1. InGaZnO$_{4}$ in the amorphous phase, Ga atom (bonded to 5 O; to 4 O without the defect; 3.34 Å from the defect) at an O vacancy holding one H (charge +1; as H on metal; the missing O was bonded to 1 In, 1 Ga and 2 Zn; nearest metals Ga at 1.9 Å, In at 2.3 Å, Zn at 2.6 Å, Zn at 3.1 Å and In at 3.6 Å): r2SCAN (remark: such values missed their lab check; a learned potential made the glass; includes a lasting rearrangement of the glass) ⁷¹Ga C_Q 8.0 MHz, electric-field-gradient (EFG) asymmetry η 0.76